Simulation summary

| crystal | symmetry | system | theory | remark | result |
|---|---|---|---|---|---|
| SnZn5Sc6 | Cmmm | - | r2SCAN meta-GGA | - | computed band-gap energy 0.0 eV |
| Ga2In3PSb4 (100) | Imm2 | 6.6 Å thin film | HSE06 hybrid DFT | - | electron affinity χ 4.4 eV |
| RbBaBr3 | Pmmn | Cs substituting for Rb, 1 in 6 | r2SCAN meta-GGA | - | substitution energy -0.2 eV |
| Y2TeSe | P4mm | neutral Se vacancy, 32-atom cell, from the pure elements | PET-OMAD-S (machine-learned potential) | doubtful | ΔEf 4.1 eV |